(11-20) NaGeBiTe3 surface (P3m1), 6.5 Å thick layer / HISS / E_vac − E_VBM 5.09 eV
Sn2O3, Bi substituting for Sn (6-fold site) in a sheet, 1 in 12 / PBEsol (remark: doubtful) / E_vac − E_VBM 5.53 eV
LiO (P-6m2), (11-20) surface, 6.2 Å film / r2SCAN / E_vac − E_VBM 3.96 eV
(100) NiTaO4 surface (I41md), 9.8 Å thick layer / r2SCAN / E_vac − E_VBM 7.30 eV
(11-20) In2Al3P3Sb2 surface (R3m), 6.2 Å thick layer / LDA / E_vac − E_VBM 5.21 eV
orange HgI2 (I41/amd), atomically thin sheet, 1L / PBEsol+D3(BJ) / E_vac − E_VBM 6.39 eV
(100) MgCdZn2O4 surface (I-4m2), 4.4 Å thick layer / r²SCAN+D3(BJ) / E_vac − E_VBM 4.76 eV
InNbO4 (C2/m), (110) surface, 11.1 Å film / HSE06 / E_vac − E_VBM 7.99 eV
(100) FrCuO surface (Cmcm), 15.2 Å thick layer / HISS+SOC / E_vac − E_VBM 3.41 eV
(001) KAuS3 surface (C2/c), 10.3 Å thick layer / HISS / E_vac − E_VBM 5.70 eV
(100) Na3TaS4 surface (I-42m), 12.3 Å thick layer / HSE06 / E_vac − E_VBM 5.98 eV
VSe2H, neutral Se vacancy in a sheet, 48-atom host supercell / HSE06 / E_vac − E_VBM 5.59 eV
CaHI, atomically thin sheet / r2SCAN / E_vac − E_VBM 6.82 eV
Ge4SSe3 (P21/m), atomically thin sheet, 3 monolayers / LDA / E_vac − E_VBM 5.00 eV
(100) PbSnO3 surface (C2/m), 12.5 Å thick layer / LDA / E_vac − E_VBM 6.83 eV
(010) SrSn2Te3 surface (C2/m), 20.5 Å thick layer / r²SCAN+SOC / E_vac − E_VBM 5.01 eV
(100) NaAuO2 surface (Cmcm), 7.2 Å thick layer / HSE06 / E_vac − E_VBM 5.63 eV
ZnB2C8N8 (P-3m1), atomically thin sheet, 1L / rev-vdW-DF2 / E_vac − E_VBM 9.87 eV
Ga2SeS, sheet / LDA / E_vac − E_VBM 5.94 eV
SnGeBi4Te8 (P2/m), sheet, 2 layers / HSE06 / E_vac − E_VBM 5.16 eV
MgTe, (010) thin film, thickness ~14 Å, S replacing the outermost Te atoms / HSE06 / E_vac − E_VBM 5.88 eV
MoSSe (R3m), atomically thin sheet, 4 monolayers / HISS (remark: doubtful) / E_vac − E_VBM 5.14 eV
(110) Ga2SiS surface (I-42d), 9.8 Å thick layer / PBEsol / E_vac − E_VBM 5.14 eV
NaP, (001) film, about 10 Å thick, with K for the outermost Na / HSEsol / E_vac − E_VBM 1.97 eV
InSbSeTe2, atomically thin sheet / HSEsol (remark: doubtful) / E_vac − E_VBM 5.92 eV
(11-20) WAlN2 surface (P3m1), 4.5 Å thick layer / PBEsol / E_vac − E_VBM 3.67 eV
(010) Sc3NO3 surface (P21/m), 7.8 Å thick layer / HLE16 / E_vac − E_VBM 5.73 eV
BiIn3Se6 (P21/m), (010) surface, 6.2 Å film / HSE12 / E_vac − E_VBM 5.97 eV
Na2CdSiSe4 (I-42m), (001) surface, 9.9 Å film / HISS / E_vac − E_VBM 6.32 eV
Si (C2/m), (001) surface, 12.5 Å film, hydrogen-capped / r2SCAN / E_vac − E_VBM 4.60 eV
GaAl3BAs5 (R3m), (11-20) surface, 3.9 Å film / r2SCAN / E_vac − E_VBM 5.63 eV
(010) Sr2HfPbO6 surface (P21/c), 11.8 Å thick layer / TASK / E_vac − E_VBM 6.07 eV